Simulation summary

We ran r²SCAN+U on cubic Cu₃Mn₄O₁₂Yb (space group Im3̄) and found that its bare intraband plasma frequency ħω_p is 1.59 eV, its opaque-surface solar absorptance α_sol is 75 %, its T_lum (film thickness 10 nm) is 62 % and its absorptive part ε_2 of the interband dielectric function averaged from 800 to 2500 nm is 2.2. We ran r²SCAN on orthorhombic Au₆Li₅Sn (space group Immm) and found that its bare intraband plasma frequency ħω_p is 5.55 eV, its lowest principal unscreened plasma frequency is 4.84 eV, its lowest plasmon energy is 8.36 eV, its plasmonic quality factor −ε_1/ε_2 at 633 nm is 1.0, its opaque-surface solar absorptance α_sol is 25 % and its T_lum (film thickness 10 nm) is 22 %.